## N occupying the oxygen site in underdense a-InGaZnO$_4$ (ρ = 5.53 g cm⁻³), at an O site originally bonded to Ga at 1.88 Å, Zn at 1.99 Å, Ga at 2.02 Å, In at 2.31 Å
HSE06 hybrid DFT results
remark: a learned potential made the glass; not checked against measurements, and a related check on crystals missed; a single hole may be bound too weakly; one site in one model
correlation energy U including structural relaxation: -1.14 eV

## O-Ru(CO)$_3$(tmm·H)* on amorphous Al$_2$O$_3$ (7.2 OH nm⁻²) formed by chemisorption of Ru(tmm)(CO)$_3$ at a surface O-H site, reaction Ru(CO)3(tmm·H)* + H2 → RuH(CO)3* + tmm·H2, surface cell area 1.11 nm², p = 10 Pa
transition-state theory on rev-vdW-DF2//r2SCAN+rVV10 results
remark: not checked against measurements; one patch of a glass that a learned potential made; the precursor's own reaction is doubtful; the slab has a lower form
log10[k(250 °C)/s⁻¹] for the adsorbed precursor state reacting: -1.7

## (2×2)-O/Ru(0001) (0.25 ML, hcp hollow), C atom (bonded to 2 H, C and Ru, and to Ru of the surface) of intact adsorbed (2,4-dimethylpentadienyl)(ethylcyclopentadienyl)ruthenium, θ = 0.99 nm⁻²
r2SCAN+rVV10 results
d$_{min}$(C–H): 1.09 Å
length of the longest carbon–hydrogen bond: 1.11 Å
C–C bond length: 1.44 Å
d(C–Ru): 2.32 Å
C(adsorbate)-Ru(surface) bond distance: 2.31 Å
height relative to the topmost heavy atom of the surface before adsorption: 1.1 Å

## amorphous In-Ga-Zn oxide (In:Ga:Zn = 5:1:3), O atom (bonded to 3 In and 1 Zn; 3.26 Å from the defect) at an O vacancy (charge +2; the missing O was bonded to 2 In and 2 Zn; nearest metals In at 2.4 Å, Zn at 2.5 Å, Zn at 2.5 Å, In at 2.7 Å and Zn at 3.0 Å)
r2SCAN meta-GGA results
remark: not checked against measurements; a learned potential made the glass; without the cell's charged background, about 0.2 eV higher per unit of positive charge; with the core hole its sign may differ
initial-state oxygen 1s core-electron binding energy minus its mean value in the film without defects: 0.03 eV
O 1s binding energy shift without final-state effects, relative to the same atom in the absence of the defect: 0.13 eV

## one added water molecule (whole or as two hydroxyls) in amorphous In-Ga oxide (In:Ga = 1:2), charge 0, as two hydroxyls, with O bonded to In at 2.20 Å, In at 2.42 Å, In at 2.51 Å, and O bonded to Ga at 1.94 Å, Ga at 2.00 Å
r2SCAN meta-GGA results
remark: a learned potential made the glass
highest harmonic LVM wavenumber of the defect in a rigid host: 3696 1/cm
average Bader charge of those O atoms: -1.27 e

## zinc-blende AlP (space group F$\bar{4}$3m, no. 216), Al-site As, N$_{defect}$ = 1e20 cm^-3, charge state +2, free-carrier scattering omitted
r2SCAN + T-matrix and Boltzmann transport results
remark: this method missed its lab check on dopants that give free carriers; the defect's scattering is probably a little low
thermal conductivity (lattice part, 200 K): 84.3 W/m·K
thermal conductivity (lattice part, 400 K): 45.8 W/m·K
thermal conductivity (lattice part, 600 K): 31.9 W/m·K

## In-Ga-Zn oxide (amorphous, 5:1:6 metal atomic ratio), O atom (bonded to 2 In and 2 Zn; 2.82 Å from the defect) at interstitial H (charge -1; as H on metal; nearest metals Zn at 1.7 Å, In at 2.0 Å, In at 2.8 Å, In at 3.0 Å and Zn at 3.1 Å)
LAK on r2SCAN geometries results
remark: such values missed their lab check; a learned potential made the glass; usually not the lowest form at this charge
C_Q (e²qQ/h) of ¹⁷O: 2.32 MHz

## Pt(111) whose terrace holds 3.7 F atoms per nm², etch step *PtF3 + *F → PtF4(g) (the Pt is an adatom, and takes F from the terrace), periodic surface cell, 1.07 nm² in area
transition-state theory on rev-vdW-DF2//r2SCAN+rVV10 results
remark: not checked against measurements; its electronic state is in doubt; the products lie above the transition state
log10 of the first-order rate constant k (s⁻¹) for crossing the barrier at 25 °C: 2.7
log10 of the first-order rate constant k (s⁻¹) for crossing the barrier at 250 °C: 7.1
log10 of the first-order rate constant k (s⁻¹) for crossing the barrier at 600 °C: 9.5

## the gas-phase dissociative electron attachment e⁻ + c-Si6H12 → H11Si6 (SMILES [SiH]1[SiH2][SiH2][SiH2][SiH2][SiH2]1) + H⁻, parent molecule: cyclohexasilane
r2SCAN-D4//ωB97X-D3(BJ) results
remark: not checked against measurements
reaction threshold energy from thermochemistry at 0 K: 2.74 eV

## MgO(100) from a bare start, with 8.5 O per nm² substituted, each by 2 F, periodic surface cell, 1.41 nm² in area
r2SCAN+rVV10 results
remark: a rebuilt layer, which a real surface needn't reach
no. of broken back bonds (whole cell): 4

## P substituting for one Si atom in the outermost atomic layer of Si-terminated PtSi(011), lattice parameters b < a < c
RPBE on rescaled rev-vdW-DF2 geometries results
remark: the same calculation in rev-vdW-DF2 missed its lab check on pure metals
formation energy of substitutional P at the Si site relative to PH$_3$(g) − 3/2 H$_2$(g) and Si(s): 0.09 eV
energy of the impurity at this site relative to the same kind of site 5.1 Å deep (negative means more stable here): -1.03 eV

## Si substituting for Co at the coincidence interface of Si-terminated CoSi2(111) with Ta-terminated WC-type TaN(0001), lowest-energy position, area per antisite 0.86 nm², commensurate at 7:12 surface cells, twist angle of 10.9°, in-plane strains of -2.2% and -2.2% in TaN
r2SCAN meta-GGA results
remark: an idealized interface, with no sites tried inside the TaN
shortest Si-Si bond length at the antisite atom: 2.41 Å
nearest-neighbor Si-Ta distance from the antisite atom: 2.59 Å
Bader charge of the Si antisite: -0.27 e
Hirshfeld magnetic moment of the Si antisite: 0.00 μB
Voronoi volume at the Si antisite site: 14.6 Å^3

## an isolated pair of neutral Pt and Bi atoms, lowest electronic state found, positive if the Bi end is positive
scalar-relativistic r2SCAN results
electric dipole moment μ(r = 1.6 Å): 0.51 D
electric dipole moment μ(r = 1.8 Å): 0.50 D
electric dipole moment μ(r = 2 Å): 0.73 D
electric dipole moment μ(r = 2.2 Å): 1.09 D
electric dipole moment μ(r = 2.4 Å): 1.45 D

## BuSH adsorbed on bare Cu2O(111), associative (non-dissociative) adsorption at 0.81 nm⁻²
HSE06-D3//r2SCAN+rVV10 results
remark: not checked against measurements
adsorption energy, negative when adsorption is favourable: -2.00 eV

## SiO$_2$(101) surface in the α-cristobalite phase with a silanol number of 4.9 OH/nm² (single silanols), etch step (*O)2SiF2 + H2(g) → (*O)SiHF2 + *OH (H2 breaking the Si-O back bond; once the site has reacted with 1 HF), simulation box with 1.63 nm² in-plane area
HSE06-D3(BJ)//r2SCAN+rVV10 with a ωB97M-V cluster correction results
remark: r2SCAN+rVV10 missed its lab check on barriers
ΔE‡ relative to the adsorbed reactants: 2.43 eV
E(TS) − E(separated reactants): 2.33 eV
E$_a$,rev: 1.42 eV

## BaZnSn (space group P6$_3$/mmc, no. 194), r2SCAN-relaxed structure
LAK results
resistivity–mean free path product for transport along a, constant-λ approximation: 84.5 ×10⁻¹⁶ Ω m²
resistivity–mean free path product for transport along c, constant-λ approximation: 203 ×10⁻¹⁶ Ω m²
ρλ product (constant mean free path, from the direction-averaged conductivity): 105 ×10⁻¹⁶ Ω m²